Computed values

formula & system & method & remark & activation barrier from reactants adsorbed at infinite separation [eV] \\
\hline
surface step CH3C(C)CH3* + O* → CH3C(C)CH2* + OH* on the (110) face of tungsten & - & rev-vdW-DF2 & this method missed its lab check & 1.29 \\
reaction dmpd* + O* → CH3C(CH)CHC(CH2)CH3* + OH* on Ru(10-15) & dmpd: 2,4-dimethylpentadienyl & optB88-vdW//rev-vdW-DF2 & the same calculation in rev-vdW-DF2 missed its lab check & 1.93 \\
reaction MoCp2Cl2* + H* → MoCp2Cl* + HCl* on Mo(110) & - & rev-vdW-DF2 & this method missed its lab check; the barrier may be far too high, as the path may not begin at the reactant's lowest pose; probably too high; only an estimate, as no saddle converged & 3.28 \\
surface step CH2CH* + O* → CH2C* + OH* on the (111) face of copper & - & RPBE//rev-vdW-DF2 & - & 0.92 \\
surface step CH3C(O)CHCCHC* + O* → CH2C(O)CHCCHC* + OH* on the (111) face of iridium & - & r²SCAN+rVV10//rev-vdW-DF2 & the same calculation in rev-vdW-DF2 missed its lab check; the barrier may be too low, as DFT didn't follow the whole path & 1.06 \\
surface step C2H5* + O* → C2H4* + OH* on the (211) face of rhodium & - & rev-vdW-DF2 & this method missed its lab check & 1.13 \\
the reaction TiF4* + Al* → TiF3* + AlF* on Al-terminated Al3Ti(110) & - & optB88-vdW//rev-vdW-DF2 & the same calculation in rev-vdW-DF2 missed its lab check; the saddle is only one stage's, and another may be higher; DFT didn't follow the whole path & 0.89 \\
reaction RhH* + H* → Rh* + H2* on Si-terminated MnP-type RhSi(011) (axes b < a < c) & - & rev-vdW-DF2 & this method missed its lab check; the saddle is only one stage's, and another may be higher; DFT didn't follow the whole path & 1.08 \\
reaction of adsorbed Ta(NH2)F5 with adsorbed H to form adsorbed Ta(NH2)F4 and HF on the N-terminated (10-11) surface of ε-TaN & - & RPBE//rev-vdW-DF2 & a bond is so stretched that an adsorbate may be little more than its pieces; freeing the products takes more than this barrier; the barrier may be far too high, as the path may not begin at the reactant's lowest pose; the path may not begin at the reactant's pose; only an estimate, as no saddle converged; a reactant or product has no intact minimum & 1.23 \\
reaction H2* + F* → HF* + H* on Si/Ti-terminated C54-TiSi2(131) (axes a < b < c) & - & RPBE//rev-vdW-DF2 & - & 1.55 \\
the reaction TaI* + H* → Ta* + HI* on Al-terminated Al3Ta(110) & - & RPBE//rev-vdW-DF2 & a lower minimum lies just before the saddle & 1.96 \\
reaction Al(CH3CH(CH2)CH3)3Cl* + CoCl* → Al(CH3CH(CH2)CH3)2Cl* + Co(CH3CH(CH2)CH3)Cl* on Al/Co-terminated CoAl(110) & - & r²SCAN+rVV10//rev-vdW-DF2 & the same calculation in rev-vdW-DF2 missed its lab check; the energy of spin polarization is rev-vdW-DF2's; the program warned about an electronic state; may be too high, as its change with spin is borrowed; the slab's lower magnetic state isn't used; further bonds break past the saddle & 0.89 \\
the reaction Al(C2H5)2* + ScI3* → Al(C2H5)2I* + ScI2* on Al/Sc-terminated Al3Sc(111) & - & RPBE//rev-vdW-DF2 & a lower path, on which other bonds change too, may exist & 1.30 \\
MoF2* + H* -> MoF* + HF* step on the Si-terminated tetragonal MoSi2(112) slab & - & r²SCAN+rVV10//rev-vdW-DF2 & the same calculation in rev-vdW-DF2 missed its lab check; the surface itself rearranges & 0.52 \\
the reaction CH3CH(CH)NC(CH3)O* + O* → CH3CH(C)NC(CH3)O* + OH* on Co(0001) & - & RPBE//rev-vdW-DF2 & - & 1.27 \\
the reaction Co(Me-amd)* + H* → Co* + HMe-amd* on Si-terminated CoSi2(111) & HMe-amd: N,N'-dimethylacetamidine, Me-amd: N,N'-dimethylacetamidinate & RPBE//rev-vdW-DF2 & only an estimate, as no saddle converged & 0.97 \\